r2SCAN run on pyrochlore neodymium zirconate, (111) facet finished: surface energy = 1.12 J/m2
r2SCAN run on Cu3AsS4 (space group P-43m), (331) surface finished: surface energy = 0.33 J/m2
r2SCAN run on Sn2Pd2Mg (space group Pmmn), (010) facet finished: surface energy = 0.88 J/m2
r2SCAN run on Sn2AgSb3 (space group Cc), (100) facet finished: surface energy = 0.47 J/m2